in-plane diffusion of Al in the Σ = 7 (321)[1̄11] symmetric tilt grain boundary of Rh (fcc)
functional: DFT-PBEsol
remark: the same calculation in r2SCAN missed its lab check
activation energy for migration of the Al–vacancy pair on Rh sites along [1̄11]: 1.06 eV
activation energy for migration of the Al–vacancy pair on Rh sites along [14̄5]: 1.06 eV
activation energy for migration of the Al interstitial or interstitialcy along [1̄11]: 1.83 eV
activation energy for migration of the Al interstitial or interstitialcy along [14̄5]: 2.11 eV

interfacial diffusion of Al along the N-terminated Rh(111)–TiN(111) coincidence boundary, 16:13 supercell match, relative rotation 13.9°, with the strain (-0.4% and -0.4%) applied to TiN
functional: DFT (r2SCAN)
remark: this method missed its lab check; an idealized interface
activation energy for migration of the Al–vacancy pair on Rh sites along [1̄01]: 1.47 eV
activation energy for migration of the Al–vacancy pair on Rh sites along [12̄1]: 1.47 eV